| Compound | Symmetry | System | Method | Remark | Calculated smallest direct gap [eV] | observed |
|---|---|---|---|---|---|---|
| ordered Si0.1Ge0.9 | #44 | biaxial ε∥ = -1%, (100) plane | PBEsol | doubtful: the gap is so narrow that the bands may be crossed or inverted | 0.310 | - |
| Al2GeSiO7 | #8 | biaxial ε∥ = -0.5%, (001) plane | HSE06@PBE | - | 5.313 | - |
| rutile titanium dioxide | - | +2.4% [001] uniaxial strain, lateral dimensions fixed | PBE | - | 1.750 | unstrained TiO2 (rutile, P42/mnm): smallest direct gap 3.2 eV |
| berthierite (FeSb2S4) | - | biaxial ε∥ = -2.4%, (001) plane | LDA | doubtful: the gap is so narrow that the bands may be crossed or inverted | 0.365 | - |
| ordered MoSe0.5Te1.5 | - | 2D sheet, uniaxial ΔL/L0 = +0.5% along the in-plane direction orthogonal to a shortest lattice vector | HSE06 | - | 1.750 | - |
| Pb2ZrHfO6 | P4mm | on the lattice of Pb2ZrTiO6 | BLYP | doubtful: it relaxed to a cell whose proportions differ from the given one's by over 8% | 2.866 | - |
| ZnSnO2 | P4mm | at 3 GPa | HSE06@PBE | - | 2.154 | - |
| ordered CdS0.25Se0.25Te0.5 | #160 | biaxial ε∥ = +4.5%, (0001) plane | mBJ | - | 1.371 | - |